| Crystal | Symmetry | System | Method | Specific surface energy [J m-2] |
|---|---|---|---|---|
| Zr2NbAl | Cmcm | (221) surface | r2SCAN meta-GGA | 1.83 |
| CaINZn (102) | Pbca, no. 61 | - | r²SCAN+rVV10 | 0.59 |
| LiLa3Y3Al3Se14 | P1 | (010) surface | r²SCAN+rVV10 | 0.78 |
| CuHfSi (112) | I4/mmm, no. 139 | - | r2SCAN meta-GGA | 1.83 |
| La8Ge10Si8O13 | P-3m1 | (0001) surface | r2SCAN meta-GGA | 0.81 |
| (SF3)(BF4) | P63mc | (11-23) surface | r²SCAN+D3 | 0.16 |
| BBrCdCu2S3 (010) | Pmn21, no. 31 | - | r2SCAN meta-GGA | 0.24 |
| Al3O6Pt7 (10-14) | R-3m, no. 166 | - | r2SCAN meta-GGA | 1.54 |
| cadmium tin phosphide chalcopyrite (100) | - | - | r2SCAN meta-GGA | 0.72 |
| BSc2SeSi (0001) | P63/mmc, no. 194 | - | r2SCAN meta-GGA | 1.26 |
| Bi4O13Ta18 (001) | P4/mmm, no. 123 | - | r2SCAN meta-GGA | 0.43 |
| Ba2Pd | P4/mmm | (210) surface | DFT (PBEsol) | 0.45 |